According to LDA on r2SCAN+rVV10 geometries, a freestanding (001)-oriented monoclinic HfO₂ (P21/c) thin film with a thickness of 6 cation layers (with 1 HF taken up on each face per 26 Å² cell) (remark: not checked against measurements) has a specific surface energy (mean of both faces, relative to the crystal and free HF at 0 K) of 0.18 J m-2, an energy measured from the monoclinic (P21/c) bulk and a reservoir of free HF at 0 K of 50.8 meV per cation and an integral adsorption energy per HF, starting from the uncovered film (negative for exothermic uptake) of -2.967 eV.
At the r2SCAN+rVV10 level, a cubic ZnO (100) slab model (rock salt, Fm-3m, 4 cation layers, no substrate) (bare) (remark: not checked against measurements) shows an average bond distance in metal layer 1 counting inward from the surface (mean of top and bottom) of 2.125 Å and an average bond distance in metal layer 2 counting inward from the surface (mean of top and bottom) of 2.131 Å.
At the PBE0-D3(BJ)//ωB97X-D3(BJ) level, the gas-phase ion-pair formation e⁻ + InMe(nPr) → In(nPr)⁺ + CH3⁻ + e⁻ (remark: not checked against measurements) shows a thermochemical threshold at 0 K of 8.00 eV.
At the HISS + one-dimensional multiphonon theory with HSE06 coupling level, the Niᵢ–S(Si) center in silicon (net spin 1 μB at charge +1 and 0 μB at charge 0, in a metastable form at charge +1) (remark: it has rearranged away from the named sites; from an extrapolated curve; depends on where the coupling is taken; such values missed their lab check badly, and real capture can be far faster) shows a direct nonradiative multiphonon hole capture cross section at T = 300 K, initial charge state 0 of 1.4e-22 cm².
At the r2SCAN meta-GGA level, Ge (Fd-3m) doped with 1.56 at.% substitutional Bi (6.8×10²⁰ cm⁻³) (periodic array of neutral dopants, at the undoped r2SCAN lattice, no spin-orbit coupling, conduction band edge taken at L) (remark: not checked against measurements) shows a shift of the valence band maximum on doping, referenced to the host atomic cores of -0.038 eV, a Bloch spectral weight of the VB edge of 99 %, an atom-projected weight of Bi at the valence band edge EV of 2.3 %, a conduction-band shift ΔEc relative to the undoped crystal, aligned at the host cores of -0.074 eV, a CBM spectral weight of 96 % and a projection of the CBM state onto Bi of 2.6 %.
According to HSE06 on r2SCAN geometries, an H atom (neighbours In at 1.84 Å (which has 5 O), In at 1.96 Å (4 O); nearest O at 2.79 and 2.80 Å) at an O vacancy holding one H (charge 0; as H on metal; the missing O was bonded to 3 In; nearest metals In at 2.0 Å, In at 2.1 Å, In at 2.1 Å, Ga at 3.5 Å and In at 3.8 Å) in amorphous In-Ga-Zn oxide (In:Ga:Zn = 3:1:1) (remark: a learned potential made the glass; it may ionize in a larger cell; this form is never the stable one in HSE06) has a l = 0 component of the spin population in the atom's PAW augmentation sphere of 0.024 electrons.
At the r2SCAN+rVV10 level, the reaction [C4H9S]* + Mo(NMe2)4 → NMe2* + [C4H9S]Mo(NMe2)3 (Mo(NMe2)4 = tetrakis(dimethylamido)molybdenum) at a full inhibitor layer of butanethiol (bound by BuSH → C4H9S* + ½ H2; 5.6 per nm²), less one molecule per cell, on bare TiN(100) (1.78 nm² cell) (remark: not checked against measurements; from a constrained structure, not a true saddle; its electronic state is in doubt; the reference layer relaxed to a lower form) shows a TS energy relative to separated reactants of 3.06 eV and an activation barrier from the adsorbed state of 3.74 eV.
At the GGA-PBEsol level, the {100}-microfaceted close-packed step (A step) on the (111) surface of nickel disilicide (fluorite structure, unreconstructed, terrace ending in a whole Si-Ni-Si layer, one layer high, from the vicinal (113) surface with terraces 5.5 Å wide, second lowest-energy edge termination in PBEsol at midway chemical potentials, whose least coordinated atom is Si with 5 neighbours, with 1 more Si atom per period than the crystal and its terraces would have, for the Ni atom with 7 neighbours within 2.80 Å) shows a displacement Δz from the ideal bulk site along the outward normal of the vicinal surface of -0.09 Å, an average bond length change relative to bulk of -0.4 % and a mean energy of the filled d states (EF set to zero) of -3.11 eV.
According to HSE06 ΔSCF on r2SCAN geometries, a Ga atom (neighbours O at 1.79, 1.82, 1.94 and 2.06 Å; nearest metal Ga at 2.90 Å; 2.28 Å from the defect) at an O vacancy (charge +2; the missing O was bonded to 2 Ga and 1 Zn; nearest metals Zn at 1.6 Å, Ga at 2.3 Å, Ga at 2.3 Å, Ga at 2.6 Å and Ga at 3.2 Å) in amorphous InGaZnO₄ (remark: not checked against measurements; a learned potential made the glass; without the cell's charged background, about 0.2 eV higher per unit of positive charge) has a Ga 2p binding energy relative to the average for gallium in the defect-free film of 0.90 eV.
According to r2SCAN+rVV10//rev-vdW-DF2, cyclo[CH₂CH₂CH₂CHCH₂CH₂CHCH]* on Ir(111) (remark: the same calculation in rev-vdW-DF2 missed its lab check) has a ΔEf [CH₄(g)/H₂(g) reference] of 6.16 eV.
According to HSE06 ΔSCF on r2SCAN+rVV10 geometries, a Hf atom (bonded to 10 C and 2 Cl, and to O of the surface) of intact adsorbed HfCp2Cl2 on non-crystalline Al₂O₃ carrying 7.2 OH per nm² of surface (coverage 0.90 per nm²) (remark: its lab check passed, but had no case like this; one small patch, and a learned potential made the glass; the surface is metastable, as it has a lower form; its calibration, in a metal, may not carry over; less sure for a transition metal in a compound) has a Hf 4f7/2 binding energy (referenced to the vacuum level of the adsorbate-free surface, calibrated to one measured line) of 21.57 eV.
At the GGA-PBEsol level, the band of the scissor of NH2 bonded to Si (mixed with the antisymmetric deformation of CH3 bonded to N; one mode per cell) at the reacting site after the step N-H* + SiMe2(NMe2)2 → N-SiMe2(NMe2)* + HNMe2 on β-Si₃N₄(0001) with 6.0 NH₂/nm² and 6.0 NH/nm² (1.5 nm² cell) (remark: such values missed their lab check in r2SCAN+rVV10; the product may have lower forms) shows a harmonic wavenumber of 1458 cm-1.
According to transition-state theory on optB88-vdW//r2SCAN+rVV10, the reaction [C2H3O2]* + Ru(C6H6)(chd) → [C2H3O2]Ru(C6H6)* + chd (Ru(C6H6)(chd) = (benzene)(1,3-cyclohexadiene)ruthenium) at a full inhibitor layer of acetic acid (bound by AcOH → C2H3O2* + ½ H2; 7.6 per nm²) on bare Ru(0001) (1.57 nm² cell, gas at 10 Pa) (remark: not checked against measurements; from a constrained structure, not a true saddle; the true top may be higher; with estimated vibrations) has a log10 of the net rate per site in s⁻¹ at 150 °C, ignoring competing reactions of -30.2, a log10 of the net rate per site in s⁻¹ at 250 °C, ignoring competing reactions of -24.2 and a log10 of the net rate per site in s⁻¹ at 350 °C, ignoring competing reactions of -20.1.
At the CCSD(T)//ωB97X-D3(BJ) level, Cl atom loss from gaseous RuCl₂ to form RuCl (remark: not checked against measurements) shows a bond strength (BDE, 0 K) of 4.05 eV.
At the RPBE//r2SCAN+rVV10 level, the reaction S(surface) + HF(g) + 1/2 H2(g) → F(surface) + H2S(g) on F-doped monolayer MoS₂, F substituting for S at 2.9 nm⁻² (1.40 nm² cell) (remark: not checked against measurements) shows a ΔEr averaged over coverage from 0 to this value of 1.86 eV and a mean ΔE_rxn from 1.4 nm⁻² up to this coverage of 1.78 eV.
According to GGA-PBEsol, a periodic anatase TiO₂/ZrO₂ (001) heterostructure (1 and 1 cation planes in turn, stress-free, space group C2, the ideal anatase cell's axes a ≤ b) (remark: not checked against measurements) has an average Ti polar off-centering along a of 0.116 Å, an average polar displacement of Ti along b of 0.116 Å and an average polar shift of Ti in the c direction of 0.000 Å.
According to transition-state theory on RPBE//r2SCAN+rVV10, the etch step *AlCl2 + *Cl → AlCl3(g) (the Al is an adatom, and takes Cl from the terrace) on NiAl(110) with 4.3 Cl per nm² on its terrace (0.92 nm² cell) (remark: not checked against measurements; the products lie above the transition state) has a log10 of the first-order rate constant k (s⁻¹) for crossing the barrier at 25 °C of 9.1, a log10 of the first-order rate constant k (s⁻¹) for crossing the barrier at 250 °C of 10.7 and a log10 of the first-order rate constant k (s⁻¹) for crossing the barrier at 600 °C of 11.5.
According to CCSD(T)//ωB97X-D3(BJ), the gas-phase dissociative ionization e⁻ + TiCl(OEt) → Ti(OEt) + Cl⁺ + 2 e⁻ (remark: not checked against measurements; a ground state's spin is unsure) has a thermochemical threshold at 0 K of 18.36 eV.
At the r2SCAN meta-GGA level, an O atom (of a hydroxyl; neighbours Ga at 1.92 Å (which has 5 O), Zn at 2.07 Å (5 O); H at 0.971 Å; 0.97 Å from the defect) at interstitial H (charge -1; as a hydroxyl; nearest metals Ga at 2.4 Å, Zn at 2.5 Å, Zn at 2.5 Å, In at 2.6 Å and Ga at 2.8 Å) in amorphous oxide with a metal composition of In:Ga:Zn = 1:2:1 (remark: not checked against measurements; a learned potential made the glass; metals trap two of the electrons, and in HSE06 such forms are almost never as stable as charge +1; without the cell's charged background, about 0.2 eV higher per unit of positive charge; with the core hole its sign may differ) shows an initial-state O 1s binding energy relative to the average for oxygen in the defect-free film of 0.78 eV and an initial-state ΔBE(O 1s) vs. the same atom without the defect of 1.00 eV.
At the r2SCAN meta-GGA level, interstitial H near Si₃N₄-covered polar faces of Al₀.₂₅Ga₀.₇₅N (1.4 Å into the amorphous Si3N4 from interface 1, the metal face, (0001), of Al0.25Ga0.75N against Si3N4, bonded to 1 N at charge +1, bonded to 1 Si at charge -1) (remark: one site in one model; a metastable level in HSE06; the defect moves or rebonds away from this site; the H stays a proton, with its electrons on the stack's own atoms; the same calculation in HSE06 missed its lab check) shows an energy of the 0/-1 transition level relative to the valence-band edge of Al₀.₂₅Ga₀.₇₅N of 1.53 eV.
At the PBEsol + Boltzmann transport level, LiPdIn2 (Fm-3m) (remark: the same calculation in r2SCAN missed its lab check) shows an electron-phonon resistivity ρe-ph at T = 295 K of 9.84 μΩ·cm, an electron-phonon resistivity ρe-ph at T = 373 K of 12.4 μΩ·cm and an electron-phonon resistivity ρe-ph at T = 673 K of 21.8 μΩ·cm.
At the rev-vdW-DF2 level, the reaction HfCl* → Hf* + Cl* on Si-terminated HfSi(210) (axes b < c < a) shows a length of the breaking Hf-Cl bond in the transition state of 3.28 Å, a magnitude of the imaginary frequency at the transition state in the rigid-slab approximation of 66 cm-1, a total net Bader charge of the adsorbed species in the TS geometry of -0.12 e and a zero-point vibrational energy correction to the forward reaction barrier of -0.01 eV.
At the r2SCAN+rVV10//rev-vdW-DF2 level, the reaction NH* → H* + N* on W(110) (remark: not checked against measurements) shows a ΔE of reaction with adsorbates at infinite separation of -0.34 eV.
At the r2SCAN+rVV10 level, a shorted capacitor of tetragonal (P42/nmc) Hf0.5Zr0.5O2 (100) between Ti-ended TiN(111) electrodes (8 cation planes thick, ordered alloy, clamped to the polar phase's lattice, pseudocubic indices, fourfold axis in the plane along the polar phase's long axis, rock-salt TiN strained to fit the film, abrupt single-domain model) (remark: not checked against measurements) shows a minimum principal strain of the electrode matched to the film (tensile positive) of 1.2 % and a maximum principal strain of the electrode matched to the film (tensile positive) of 1.4 %.
According to RPBE//rev-vdW-DF2, the elementary step MoO(H₂O)(NH₂)* → MoO(NH₂)* + H₂O* on the Mo/N termination of β-Mo₂N(001) (remark: the saddle is mainly another motion than the bond's breaking) has an intrinsic activation energy of the surface step, from the adsorbed reactant of 0.32 eV.
At the harmonic transition-state theory on RPBE//rev-vdW-DF2 level, CH₃CH₂CHC* → CH₃CHCHC* + H* on Co(0001) shows a log₁₀ of the forward rate constant kf (s⁻¹) at 200 °C of 3.9, a log₁₀ of the forward rate constant kf (s⁻¹) at 300 °C of 5.4, a log₁₀ of the forward rate constant kf (s⁻¹) at 400 °C of 6.5 and a log10 kb (s⁻¹ per site, unit coverages) at 300 °C of 7.9.
According to ωB97M-V//ωB97X-D3(BJ), gaseous NtBu⁺ (rearranged, cation of: tert-butylnitrene) has a spin degeneracy of the electronic ground state of 2.
At the r2SCAN+rVV10 level, a neutral Bi atom on P's site in clean InP(001)-2×4 with mixed dimers (2.77 nm² cell) (remark: this method missed its lab check) shows a segregation energy from the seventh atomic layer to the top atomic layer (negative if favourable) of -1.26 eV, a segregation energy from the seventh atomic layer to the third atomic layer (negative if favourable) of -0.62 eV and a segregation energy from the seventh atomic layer to the fifth atomic layer (negative if favourable) of -0.18 eV.
At the HSE06-D3(BJ)//r2SCAN+rVV10 level, the reaction Ga* + 3 F* + 2 CH3SH(g) → Ga vacancy + GaF(SCH3)2(g) + 2 HF(g) at a top Ga atom (originally bonded to 3 F and 2 O) on fluorinated β-Ga₂O₃(010) with 11.6 F/nm² (1.37 nm² cell) (remark: r2SCAN+rVV10 missed its lab check on which materials etch; the surface is metastable, as it has a lower form) shows an overall reaction energy per atom removed of 3.81 eV.
At the rev-vdW-DF2 level, the reaction SiCl3CH2CHCH2* → SiCl2CH2CHCH2* + Cl* on Ni/Si-terminated NiSi(111) (remark: this method missed its lab check) shows an intrinsic activation energy of the surface step, from the adsorbed reactant of 0.75 eV and a transition-state energy relative to the gas-phase reactant of -1.04 eV.
According to RPBE ΔSCF on r2SCAN+rVV10 geometries, a C atom (in C4H13NSi2; bonded to 3 H and Si; one of 4 alike) of reacted SiMe3(NHSiMe3) (split into C4H13NSi2 (on Rh) and 2 × CH3 (on Rh)) on adsorbate-free Rh (111) facet (coverage 1.01 per nm²) (remark: not checked against measurements; other products may be lower; the hole is probably overscreened in this small cell) has a core-level C 1s binding-energy shift (relative to C bonded to 3 H and Si in gaseous SiMe3(NHSiMe3), after adding the adsorbate-free surface's work function) of -0.31 eV.
At the PBEsol + Boltzmann transport with electron-phonon scattering level, cubic rhenium trioxide (remark: the same calculation in r2SCAN missed its lab check) shows an electron-phonon resistivity ρe-ph at T = 295 K of 4.92 μΩ·cm and an electron mean free path λ at 295 K, from the ρλ product and the phonon-limited resistivity of 26.3 nm.